DFT results

Q: What does a learned potential, on slabs that it relaxed and DFT didn't give for TiSn₂O₄ (titanium tin oxide) (space group P4₂/mbc)?
A: The average surface energy of the equilibrium crystal shape from slabs relaxed with a machine-learned potential rather than DFT is 0.53 J/m², the surface area share of the dominant form in the equilibrium morphology (slabs relaxed by ML potential, not DFT) is 45 %, the flatness of the equilibrium crystal shape from slabs relaxed with a machine-learning potential rather than DFT is 1, the elongation of the Wulff construction from slabs optimized with a machine learning interatomic potential but not with DFT is 2.21 and the sphericity of the equilibrium crystal shape from slabs relaxed with a machine-learning potential rather than DFT is 0.87.

Q: What does a learned potential, on slabs that it relaxed and DFT didn't give for LiCu₄Sn intermetallic (space group F4̄3m) (face: (1 0 0))?
A: The average surface energy of the equilibrium crystal shape from slabs relaxed with a machine-learned potential rather than DFT is 1.39 J/m², the surface area share of the dominant form in the equilibrium morphology (slabs relaxed by ML potential, not DFT) is 25 %, the flatness of the equilibrium crystal shape from slabs relaxed with a machine-learning potential rather than DFT is 1, the elongation of the Wulff construction from slabs optimized with a machine learning interatomic potential but not with DFT is 1, the sphericity of the equilibrium crystal shape from slabs relaxed with a machine-learning potential rather than DFT is 0.98 and the A({100})/A_total in the Wulff construction (slabs relaxed by MLIP only, not DFT) is 21 %.

Q: What does a learned potential, on slabs that it relaxed and DFT didn't give for Sr2Bi2O7 (space group Fd-3m)?
A: The average surface energy of the equilibrium crystal shape from slabs relaxed with a machine-learned potential rather than DFT is 1.12 J/m², the surface area share of the dominant form in the equilibrium morphology (slabs relaxed by ML potential, not DFT) is 44 %, the flatness of the equilibrium crystal shape from slabs relaxed with a machine-learning potential rather than DFT is 1, the elongation of the Wulff construction from slabs optimized with a machine learning interatomic potential but not with DFT is 1 and the sphericity of the equilibrium crystal shape from slabs relaxed with a machine-learning potential rather than DFT is 0.98.

Q: What does a learned potential, on slabs that it relaxed and DFT didn't give for SrTiO₃ (strontium titanium oxide) (space group P6₃/mmc)?
A: The average surface energy of the equilibrium crystal shape from slabs relaxed with a machine-learned potential rather than DFT is 1.35 J/m², the surface area share of the dominant form in the equilibrium morphology (slabs relaxed by ML potential, not DFT) is 64 %, the flatness of the equilibrium crystal shape from slabs relaxed with a machine-learning potential rather than DFT is 1, the elongation of the Wulff construction from slabs optimized with a machine learning interatomic potential but not with DFT is 1.08 and the sphericity of the equilibrium crystal shape from slabs relaxed with a machine-learning potential rather than DFT is 0.96.

Q: What does a learned potential, on slabs that it relaxed and DFT didn't give for InSe (indium selenide) (space group I4/mcm)?
A: The average surface energy of the equilibrium crystal shape from slabs relaxed with a machine-learned potential rather than DFT is 0.38 J/m², the surface area share of the dominant form in the equilibrium morphology (slabs relaxed by ML potential, not DFT) is 40 %, the flatness of the equilibrium crystal shape from slabs relaxed with a machine-learning potential rather than DFT is 1, the elongation of the Wulff construction from slabs optimized with a machine learning interatomic potential but not with DFT is 1.99 and the sphericity of the equilibrium crystal shape from slabs relaxed with a machine-learning potential rather than DFT is 0.90.

Task: estimate the a learned potential, on slabs that it relaxed and DFT didn't result for CsHf₃N₄ (cesium hafnium nitride) (space group P6₃/mmc).
Answer: average surface energy of the equilibrium crystal shape from slabs relaxed with a machine-learned potential rather than DFT 0.51 J/m², surface area share of the dominant form in the equilibrium morphology (slabs relaxed by ML potential, not DFT) 79 %, flatness of the equilibrium crystal shape from slabs relaxed with a machine-learning potential rather than DFT 7.12, elongation of the Wulff construction from slabs optimized with a machine learning interatomic potential but not with DFT 1 and sphericity of the equilibrium crystal shape from slabs relaxed with a machine-learning potential rather than DFT 0.53

Task: estimate the a learned potential, on slabs that it relaxed and DFT didn't result for hexagonal GeSb₄Te₇ (space group P3̄m1).
Answer: average surface energy of the equilibrium crystal shape from slabs relaxed with a machine-learned potential rather than DFT 0.33 J/m², surface area share of the dominant form in the equilibrium morphology (slabs relaxed by ML potential, not DFT) 40 %, flatness of the equilibrium crystal shape from slabs relaxed with a machine-learning potential rather than DFT 1.79, elongation of the Wulff construction from slabs optimized with a machine learning interatomic potential but not with DFT 1 and sphericity of the equilibrium crystal shape from slabs relaxed with a machine-learning potential rather than DFT 0.87

Q: What does a learned potential, on slabs that it relaxed and DFT didn't give for corundum-type In₂O₃?
A: The average surface energy of the equilibrium crystal shape from slabs relaxed with a machine-learned potential rather than DFT is 1.62 J/m², the surface area share of the dominant form in the equilibrium morphology (slabs relaxed by ML potential, not DFT) is 37 %, the flatness of the equilibrium crystal shape from slabs relaxed with a machine-learning potential rather than DFT is 1.05, the elongation of the Wulff construction from slabs optimized with a machine learning interatomic potential but not with DFT is 1 and the sphericity of the equilibrium crystal shape from slabs relaxed with a machine-learning potential rather than DFT is 0.96.

Q: What does a learned potential, on slabs that it relaxed and DFT didn't give for LiVO2 (space group Fd-3m) (face: (3 1 0))?
A: The average surface energy of the equilibrium crystal shape from slabs relaxed with a machine-learned potential rather than DFT is 1.22 J/m², the surface area share of the dominant form in the equilibrium morphology (slabs relaxed by ML potential, not DFT) is 98 %, the flatness of the equilibrium crystal shape from slabs relaxed with a machine-learning potential rather than DFT is 1, the elongation of the Wulff construction from slabs optimized with a machine learning interatomic potential but not with DFT is 1, the sphericity of the equilibrium crystal shape from slabs relaxed with a machine-learning potential rather than DFT is 0.81 and the A({310})/A_total in the Wulff construction (slabs relaxed by MLIP only, not DFT) is 0.00 %.

Q: What does a learned potential, on slabs that it relaxed and DFT didn't give for Ni₂Y₃C₄I (space group Amm2)?
A: The average surface energy of the equilibrium crystal shape from slabs relaxed with a machine-learned potential rather than DFT is 0.66 J/m², the surface area share of the dominant form in the equilibrium morphology (slabs relaxed by ML potential, not DFT) is 66 %, the flatness of the equilibrium crystal shape from slabs relaxed with a machine-learning potential rather than DFT is 4.21, the elongation of the Wulff construction from slabs optimized with a machine learning interatomic potential but not with DFT is 1.13 and the sphericity of the equilibrium crystal shape from slabs relaxed with a machine-learning potential rather than DFT is 0.66.

Task: estimate the a learned potential, on slabs that it relaxed and DFT didn't result for PbO2 (space group Pbcn).
Answer: average surface energy of the equilibrium crystal shape from slabs relaxed with a machine-learned potential rather than DFT 1.09 J/m², surface area share of the dominant form in the equilibrium morphology (slabs relaxed by ML potential, not DFT) 54 %, flatness of the equilibrium crystal shape from slabs relaxed with a machine-learning potential rather than DFT 1.02, elongation of the Wulff construction from slabs optimized with a machine learning interatomic potential but not with DFT 1.05 and sphericity of the equilibrium crystal shape from slabs relaxed with a machine-learning potential rather than DFT 0.94

Task: estimate the a learned potential, on slabs that it relaxed and DFT didn't result for Ru4AlSi3 (space group Im-3m).
Answer: average surface energy of the equilibrium crystal shape from slabs relaxed with a machine-learned potential rather than DFT 2.49 J/m², surface area share of the dominant form in the equilibrium morphology (slabs relaxed by ML potential, not DFT) 85 %, flatness of the equilibrium crystal shape from slabs relaxed with a machine-learning potential rather than DFT 1, elongation of the Wulff construction from slabs optimized with a machine learning interatomic potential but not with DFT 1 and sphericity of the equilibrium crystal shape from slabs relaxed with a machine-learning potential rather than DFT 0.93

Task: estimate the a learned potential, on slabs that it relaxed and DFT didn't result for DyRe₄Al₈ intermetallic (space group I4/mmm) (face: (0 0 1)).
Answer: average surface energy of the equilibrium crystal shape from slabs relaxed with a machine-learned potential rather than DFT 1.87 J/m², surface area share of the dominant form in the equilibrium morphology (slabs relaxed by ML potential, not DFT) 34 %, flatness of the equilibrium crystal shape from slabs relaxed with a machine-learning potential rather than DFT 1.16, elongation of the Wulff construction from slabs optimized with a machine learning interatomic potential but not with DFT 1, sphericity of the equilibrium crystal shape from slabs relaxed with a machine-learning potential rather than DFT 0.97 and A({001})/A_total in the Wulff construction (slabs relaxed by MLIP only, not DFT) 1 %

Q: What does a learned potential, on slabs that it relaxed and DFT didn't give for Zr₃SnC (zirconium tin carbide) (space group Pm3̄m)?
A: The average surface energy of the equilibrium crystal shape from slabs relaxed with a machine-learned potential rather than DFT is 1.83 J/m², the surface area share of the dominant form in the equilibrium morphology (slabs relaxed by ML potential, not DFT) is 50 %, the flatness of the equilibrium crystal shape from slabs relaxed with a machine-learning potential rather than DFT is 1, the elongation of the Wulff construction from slabs optimized with a machine learning interatomic potential but not with DFT is 1 and the sphericity of the equilibrium crystal shape from slabs relaxed with a machine-learning potential rather than DFT is 0.95.

Q: What does a learned potential, on slabs that it relaxed and DFT didn't give for Cu3Se2S (space group P63/mmc)?
A: The average surface energy of the equilibrium crystal shape from slabs relaxed with a machine-learned potential rather than DFT is 0.60 J/m², the surface area share of the dominant form in the equilibrium morphology (slabs relaxed by ML potential, not DFT) is 33 %, the flatness of the equilibrium crystal shape from slabs relaxed with a machine-learning potential rather than DFT is 1, the elongation of the Wulff construction from slabs optimized with a machine learning interatomic potential but not with DFT is 1.19 and the sphericity of the equilibrium crystal shape from slabs relaxed with a machine-learning potential rather than DFT is 0.95.

Q: What does a learned potential, on slabs that it relaxed and DFT didn't give for Cu2Sb-type AlMnGe?
A: The average surface energy of the equilibrium crystal shape from slabs relaxed with a machine-learned potential rather than DFT is 1.50 J/m², the surface area share of the dominant form in the equilibrium morphology (slabs relaxed by ML potential, not DFT) is 59 %, the flatness of the equilibrium crystal shape from slabs relaxed with a machine-learning potential rather than DFT is 1, the elongation of the Wulff construction from slabs optimized with a machine learning interatomic potential but not with DFT is 1.11 and the sphericity of the equilibrium crystal shape from slabs relaxed with a machine-learning potential rather than DFT is 0.94.

Task: estimate the a learned potential, on slabs that it relaxed and DFT didn't result for NdRuSiF (space group P4/nmm) (face: (0 0 1)).
Answer: average surface energy of the equilibrium crystal shape from slabs relaxed with a machine-learned potential rather than DFT 1.46 J/m², surface area share of the dominant form in the equilibrium morphology (slabs relaxed by ML potential, not DFT) 25 %, flatness of the equilibrium crystal shape from slabs relaxed with a machine-learning potential rather than DFT 1.7, elongation of the Wulff construction from slabs optimized with a machine learning interatomic potential but not with DFT 1, sphericity of the equilibrium crystal shape from slabs relaxed with a machine-learning potential rather than DFT 0.91 and A({001})/A_total in the Wulff construction (slabs relaxed by MLIP only, not DFT) 25 %

Task: estimate the a learned potential, on slabs that it relaxed and DFT didn't result for CaIn₂O₄ (calcium indium oxide) (space group Fd3̄m).
Answer: average surface energy of the equilibrium crystal shape from slabs relaxed with a machine-learned potential rather than DFT 1.27 J/m², surface area share of the dominant form in the equilibrium morphology (slabs relaxed by ML potential, not DFT) 72 %, flatness of the equilibrium crystal shape from slabs relaxed with a machine-learning potential rather than DFT 1, elongation of the Wulff construction from slabs optimized with a machine learning interatomic potential but not with DFT 1 and sphericity of the equilibrium crystal shape from slabs relaxed with a machine-learning potential rather than DFT 0.89

Q: What does a learned potential, on slabs that it relaxed and DFT didn't give for orthorhombic CuGeO₃ (space group Pmma)?
A: The average surface energy of the equilibrium crystal shape from slabs relaxed with a machine-learned potential rather than DFT is 0.57 J/m², the surface area share of the dominant form in the equilibrium morphology (slabs relaxed by ML potential, not DFT) is 52 %, the flatness of the equilibrium crystal shape from slabs relaxed with a machine-learning potential rather than DFT is 2.55, the elongation of the Wulff construction from slabs optimized with a machine learning interatomic potential but not with DFT is 1.91 and the sphericity of the equilibrium crystal shape from slabs relaxed with a machine-learning potential rather than DFT is 0.68.

Q: What does a learned potential, on slabs that it relaxed and DFT didn't give for Na₅SrGeSb₅P₁₂O₄₈ (space group P2/m) (face: (0 0 1))?
A: The average surface energy of the equilibrium crystal shape from slabs relaxed with a machine-learned potential rather than DFT is 0.97 J/m², the surface area share of the dominant form in the equilibrium morphology (slabs relaxed by ML potential, not DFT) is 54 %, the flatness of the equilibrium crystal shape from slabs relaxed with a machine-learning potential rather than DFT is 1.35, the elongation of the Wulff construction from slabs optimized with a machine learning interatomic potential but not with DFT is 1.16, the sphericity of the equilibrium crystal shape from slabs relaxed with a machine-learning potential rather than DFT is 0.85 and the A({001})/A_total in the Wulff construction (slabs relaxed by MLIP only, not DFT) is 0.00 %.

Q: What does a learned potential, on slabs that it relaxed and DFT didn't give for GaNaSi₂Te₆ (space group I4/mcm)?
A: The average surface energy of the equilibrium crystal shape from slabs relaxed with a machine-learned potential rather than DFT is 0.25 J/m², the surface area share of the dominant form in the equilibrium morphology (slabs relaxed by ML potential, not DFT) is 34 %, the flatness of the equilibrium crystal shape from slabs relaxed with a machine-learning potential rather than DFT is 1, the elongation of the Wulff construction from slabs optimized with a machine learning interatomic potential but not with DFT is 3.15 and the sphericity of the equilibrium crystal shape from slabs relaxed with a machine-learning potential rather than DFT is 0.81.

Task: estimate the a learned potential, on slabs that it relaxed and DFT didn't result for Ta₁₉Nb₄Pb₂ intermetallic (space group P4/mmm).
Answer: average surface energy of the equilibrium crystal shape from slabs relaxed with a machine-learned potential rather than DFT 1.08 J/m², surface area share of the dominant form in the equilibrium morphology (slabs relaxed by ML potential, not DFT) 72 %, flatness of the equilibrium crystal shape from slabs relaxed with a machine-learning potential rather than DFT 4.56, elongation of the Wulff construction from slabs optimized with a machine learning interatomic potential but not with DFT 1 and sphericity of the equilibrium crystal shape from slabs relaxed with a machine-learning potential rather than DFT 0.63